Computed values

r2SCAN+rVV10 predicts that LaScTe3 (Pnma) has an E_form of -1.65 eV/atom.